Simulation summary

## Y2SrO2 (I4/mmm), wavelength: 1550, thickness: 10
PBEsol, for the best-conducting or the mean polarisation results
energy of the lowest plasmon for the best-conducting or the mean polarisation: 2.40 eV

## La3Te2S (P-3m1)
r2SCAN+rVV10, for the best-conducting or the mean polarisation results
remark: above a zero of ε1 at 1.86 eV that is too damped to count
energy of the lowest plasmon for the best-conducting or the mean polarisation: 10.89 eV

## B2 ScZn (Pm-3m)
r2SCAN, for the best-conducting or the mean polarisation results
remark: above a zero of ε1 at 0.98 eV that is too damped to count
energy of the lowest plasmon for the best-conducting or the mean polarisation: 13.42 eV

## ZrTa2C3 (P-3m1), wavelength: 633, thickness: 10
PBEsol, for the best-conducting or the mean polarisation results
remark: above a zero of ε1 at 2.15 eV that is too damped to count
energy of the lowest plasmon for the best-conducting or the mean polarisation: 21.69 eV

## Co2Fe (P4/mmm)
r2SCAN, for the best-conducting or the mean polarisation results
remark: above a zero of ε1 at 2.17 eV that is too damped to count
energy of the lowest plasmon for the best-conducting or the mean polarisation: 15.75 eV

## Al3CuRu2 (Cmmm)
r2SCAN, for the best-conducting or the mean polarisation results
remark: above a zero of ε1 at 2.11 eV that is too damped to count
energy of the lowest plasmon for the best-conducting or the mean polarisation: 20.93 eV

## Ni5Ge3 (C2/c)
r2SCAN, for the best-conducting or the mean polarisation results
remark: above a zero of ε1 at 2.52 eV that is too damped to count
energy of the lowest plasmon for the best-conducting or the mean polarisation: 18.17 eV

## A15 V3Ge (Pm-3n)
r2SCAN, for the best-conducting or the mean polarisation results
remark: above a zero of ε1 at 0.82 eV that is too damped to count
energy of the lowest plasmon for the best-conducting or the mean polarisation: 20.47 eV

## Al2MgSi2 (P-3m1)
r2SCAN, for the best-conducting or the mean polarisation results
remark: above a zero of ε1 at 0.47 eV that is too damped to count
energy of the lowest plasmon for the best-conducting or the mean polarisation: 15.52 eV

## Fe6Al2C (P4/mmm)
r2SCAN, for the best-conducting or the mean polarisation results
remark: above a zero of ε1 at 0.40 eV that is too damped to count
energy of the lowest plasmon for the best-conducting or the mean polarisation: 18.04 eV

## Al10Re2Th (Cmcm)
r2SCAN, for the best-conducting or the mean polarisation results
remark: above a zero of ε1 at 0.51 eV that is too damped to count
energy of the lowest plasmon for the best-conducting or the mean polarisation: 17.15 eV

## CoErC (P42/mmc), wavelength: 633, thickness: 10
PBEsol, for the best-conducting or the mean polarisation results
remark: above a zero of ε1 at 1.71 eV that is too damped to count
energy of the lowest plasmon for the best-conducting or the mean polarisation: 16.88 eV

## inverse perovskite SnPr3N
r2SCAN, for the best-conducting or the mean polarisation results
remark: above a zero of ε1 at 0.77 eV that is too damped to count
energy of the lowest plasmon for the best-conducting or the mean polarisation: 6.40 eV

## Y2Te (I4/mmm)
r2SCAN+rVV10, for the best-conducting or the mean polarisation results
remark: above a zero of ε1 at 0.81 eV that is too damped to count
energy of the lowest plasmon for the best-conducting or the mean polarisation: 14.88 eV

## HfMoN (P4/nmm)
r2SCAN, for the best-conducting or the mean polarisation results
remark: above a zero of ε1 at 1.07 eV that is too damped to count
energy of the lowest plasmon for the best-conducting or the mean polarisation: 23.14 eV

## RhCu2Al7 (P4/mnc)
r2SCAN, for the best-conducting or the mean polarisation results
remark: above a zero of ε1 at 1.02 eV that is too damped to count
energy of the lowest plasmon for the best-conducting or the mean polarisation: 16.86 eV